Calculated properties

## Ba1 O3 Ta1 (Pm-3m, #221)
DFT (PBE) results
mean atomic volume: 14.0 A^3/atom